Task: estimate the rev-vdW-DF2 result for SiGeC2O8 [P1] (remark: doubtful: it includes the strain energy of another functional's geometry).
Answer: energy of mixing from SiCO4 and GeCO4 in the Cc structure 9.329 meV/atom